{"compound": "hydroxylated α-cristobalite SiO2(101) (single silanols, 4.9 OH/nm²)", "system": "surface O atom (bonded to H and Si, and to Ru of the adsorbate; 0.3 Å below the adsorbate-free surface's top heavy atom) beside the adsorbed product of the step O-Ru(C5H5)* + H2 → O-RuH* + CpH (earlier: RuCp2 binds at O-H and loses Cp as CpH), coverage 0.61 × 10¹⁴ cm⁻²", "method": "PBEsol ΔSCF on r2SCAN+rVV10 geometries", "remark": "its lab check passed, but had no case like this; the product may have lower forms", "BE(O 1s) relative to E_vac of the surface prior to adsorption (single-line experimental calibration) [eV]": 539.38, "O 1s relative binding energy (substrate line set to zero) [eV]": 1.44}
{"compound": "hydroxylated monoclinic HfO2(-111), with 2.3 terminal OH and 2.3 bridging OH per nm²", "system": "surface O atom (bonded to 2 Hf; 0.7 Å below the adsorbate-free surface's top heavy atom) beside the adsorbed product of the step O-H* + (O)2Hf(C5H5)(NMe2)* → (O)3Hf(C5H5)* + HNMe2 (earlier: HfCp(NMe2)3 binds at O-H and loses NMe2 as HNMe2, then the grafted group loses NMe2 as HNMe2 to another O-H), coverage 0.76 per nm²", "method": "PBEsol ΔSCF on r2SCAN+rVV10 geometries", "remark": "its lab check passed, but had no case like this; the product may have lower forms", "BE(O 1s) relative to E_vac of the surface prior to adsorption (single-line experimental calibration) [eV]": 534.36, "O 1s relative binding energy (substrate line set to zero) [eV]": -0.99}